First-principles data

According to N12, VCuIn2 [P4/mmm] has a bulk modulus of 110 GPa.